Calculated properties

Within r²SCAN, Sc11Ir4Al9 [Cmmm, No. 65] is found to have an electrons per atom (filled shells, Sc 3d) of 1.9, a band centre from the Fermi level (filled shells, Sc 3d) of -1.98 eV, an electrons per atom (filled shells, Ir 5d) of 8.1, a band centre from the Fermi level (filled shells, Ir 5d) of -2.91 eV, an electrons per atom (filled shells, Al 3p) of 2.4 and a band centre from the Fermi level (filled shells, Al 3p) of -2.51 eV.
ScZnGa4 [Immm, No. 71] was studied in r²SCAN, where its electrons per atom (filled shells, Sc 3d) equals 2.1, its band centre from the Fermi level (filled shells, Sc 3d) equals -2.02 eV, its electrons per atom (filled shells, Zn 3d) equals 10, its band centre from the Fermi level (filled shells, Zn 3d) equals -7.77 eV, its electrons per atom (filled shells, Ga 4s) equals 1.1 and its band centre from the Fermi level (filled shells, Ga 4s) equals -6.57 eV.
NiPt5Zn2 [Pbam, No. 55] was studied in r²SCAN, where its field gradient Vzz (Ni) equals 2.92 ×10²¹ V/m², its field gradient's asymmetry (Ni) equals 0.48, its quadrupole coupling size (Ni) equals 11.4 MHz, its highest NQR line (Ni) equals 5.94 MHz, its field gradient Vzz (Zn) equals -1.06 ×10²¹ V/m² and its field gradient's asymmetry (Zn) equals 0.61.
Within r2SCAN+rVV10, Au2AlTe3 [Cc] is found to have an electrons per atom (filled shells, Au 5d) of 9.7, a band centre from the Fermi level (filled shells, Au 5d) of -4.07 eV, an electrons per atom (filled shells, Al 3p) of 1.8, an electrons per atom (filled shells, Te 5s) of 1.7, a band centre from the Fermi level (filled shells, Te 5s) of -11.75 eV and an electrons per atom (filled shells, Te 5p) of 4.4.
Within r²SCAN, YRhPtZn [F-43m, No. 216] is found to have a nearest neighbours (Rh–Zn) of 2.81 Å, a nearest neighbours (Y–Pt) of 2.81 Å and a nearest neighbours (Y–Rh) of 2.81 Å.
Ba2CdTe2F2 [P-4m2, No. 115] was studied in r2SCAN+rVV10, where its mean Bader basin volume (Ba) equals 25.5 Å³, its mean Bader basin volume (Cd) equals 23.6 Å³, its mean Bader basin volume (Te) equals 45.5 Å³ and its mean Bader basin volume (F) equals 15.0 Å³.
Within r²SCAN, PrMgSn [Pnma] (remark: metallic, and in good metals electrons carry most of the heat) is found to have a bulk over shear modulus of 1.58, a longitudinal sound speed of 4.28 km/s, a transverse sound speed of 2.51 km/s, a mean sound speed of 2.78 km/s, a Debye temperature of 274 K and a minimum lattice thermal conductivity of 0.57 W/(m K).
C16H24CoKO10 [R3] was studied in r2SCAN+rVV10 shifted to the HSE06 gap, where its onset of direct absorption at 1 per μm equals 5.59 eV, its calculated onset above band gap equals 0.01 eV, its onset of direct absorption at 10 per μm equals 5.59 eV, its direct absorption at 589 nm equals 0.00 per μm and its efficiency of an ideal solar cell 0.5 μm thick by direct absorption equals 0.0 %.
Within r2SCAN+rVV10, KCd2Cl5 [Cmcm, No. 63] is found to have a field gradient Vzz (K) of -1.10 ×10²¹ V/m², a field gradient's asymmetry (K) of 0.08, a quadrupole coupling size (K) of 1.60 MHz, a highest NQR line (K) of 0.801 MHz, a field gradient Vzz (Cd) of 6.24 ×10²¹ V/m² and a field gradient's asymmetry (Cd) of 0.25.
KTa2Cl11 [P-1, No. 2] was studied in r2SCAN+rVV10, where its cohesive energy with spin-orbit coupling equals 3.97 eV/atom.
Ba2Eu2BiSbO [I4mm, No. 107] was studied in r2SCAN+rVV10, where its quadrupole coupling size (Bi) equals 4.87 MHz, its highest NQR line (Bi) equals 0.811 MHz, its field gradient Vzz (Sb) equals -0.45 ×10²¹ V/m², its field gradient's asymmetry (Sb) equals 0.00, its quadrupole coupling size (Sb) equals 5.89 MHz and its highest NQR line (Sb) equals 1.77 MHz.
Within r²SCAN, TlAgCaF6 [P4_2nm, No. 102] is found to have an electron mass (in the ab plane) of 0.68 m_e and an electron mass (along c) of 0.65 m_e.
RbNa2CeCl6 [R3, No. 146] was studied in r2SCAN+U shifted to the HSE06 gap, where its refractive index at long wavelengths equals 1.55, its electronic permittivity equals 2.40, its refractive index at 589 nm equals 1.56, its birefringence at long wavelengths equals 0.003, its birefringence at 589 nm equals 0.003 and its Abbe number equals 61.
Na3LiU3S8 [R-3m, No. 166] was studied in r²SCAN, where its site moments (U) equals 1.91 μB.
Within r²SCAN, CdBeSe2 [Pmc2_1, No. 26] is found to have a bulk over shear modulus of 2.28, a longitudinal sound speed of 4.37 km/s, a transverse sound speed of 2.30 km/s, a mean sound speed of 2.57 km/s, a Debye temperature of 272 K and a minimum lattice thermal conductivity of 0.63 W/(m K).
Within r²SCAN, Sc2Pt4SnSi [Amm2] is found to have a field gradient Vzz (Sn) of 13.6 ×10²¹ V/m², a field gradient's asymmetry (Sn) of 0.36, a field gradient Vzz (Si) of -1.93 ×10²¹ V/m² and a field gradient's asymmetry (Si) of 0.63.
CoS2 [Pa-3] was studied in r²SCAN, where its bulk modulus equals 116 GPa. Experimentally, CoS2 (Pa-3) has a bulk modulus of 118.3 GPa (cattierite, single crystal, linear P-V fit to 3.6 GPa, static compression).
Within r²SCAN, ScCrC2 [P6_3/mmc, No. 194] is found to have a plasma frequency of 3.35 eV, a rms Fermi velocity of 3.52 ×10⁵ m/s, a resistivity times mean free path of 15.8 ×10⁻¹⁶ Ω m², a lowest plasma frequency of 2.69 eV, a highest plasma frequency of 3.64 eV and a resistivity times mean free path along best axis of 13.3 ×10⁻¹⁶ Ω m².
Within r²SCAN, GaAlGe [F-43m, No. 216] is found to have a nearest neighbours (Al–Ge) of 2.68 Å and a nearest neighbours (Ga–Al) of 2.68 Å.
BaScPd2Ga2 [P-3m1] was studied in r²SCAN, where its bulk modulus equals 68 GPa.
PdCu3N [Pm-3m] was studied in r²SCAN, where its mean Bader charge (Pd) equals -0.39 e, its mean Bader charge (Cu) equals 0.55 e and its mean Bader charge (N) equals -1.27 e.
La2Fe14B [P42/mnm] was studied in r²SCAN, where its states at the Fermi level equals 0.45 per eV per atom.
Within r2SCAN+rVV10, Rb2ZrAs2 [Ibam, No. 72] is found to have a quadrupole coupling size (Zr) of 42.9 MHz, a highest NQR line (Zr) of 12.8 MHz, a field gradient Vzz (As) of 9.83 ×10²¹ V/m², a field gradient's asymmetry (As) of 0.28, a quadrupole coupling size (As) of 73.9 MHz and a highest NQR line (As) of 37.4 MHz.
Within r²SCAN, TiFe5 [Cmmm] is found to have a reflectance (450 nm) of 52 %, a reflectance (550 nm) of 54 %, a reflectance (633 nm) of 55 % and a reflectance (650 nm) of 56 %.